{"compound": "silicon (Si)", "system": "complex of interstitial carbon and substitutional gold, charge -2, spin 1/2, about Cs symmetry, nucleus: Si with 4 Si at 2.33 to 2.37 Å, 3.29 Å from the atom with the most spin, mean of 2 alike", "method": "PBEsol on HSE06 geometries", "remark": "another electronic state than HSE06's", "net spin on the atom (in its Voronoi cell) [electrons]": 0.014}
{"compound": "monoclinic hafnium oxide", "system": "oxygen divacancy, charge +1, spin 1/2, on the O site with 4 Hf at a mean 2.20 Å and the O site with 3 Hf at a mean 2.08 Å, about C1 symmetry, nucleus: Hf with 7 O at 2.04 to 2.25 Å, 3.39 Å from the atom with the most spin", "method": "PBEsol on HSE06 geometries", "net spin on the atom (in its Voronoi cell) [electrons]": 0.006}
{"compound": "4H-silicon carbide", "system": "complex of a carbon vacancy and an aluminum substitutional on silicon, 4H polytype, charge -2, spin 1/2, on the hexagonal site of Si and the quasi-cubic site of C, about Cs symmetry, nucleus: C with 4 Si at 1.89 to 1.90 Å, 4.82 Å from the atom with the most spin, mean of 2 alike", "method": "r2SCAN on HSE06 geometries", "net spin on the atom (in its Voronoi cell) [electrons]": 0.002}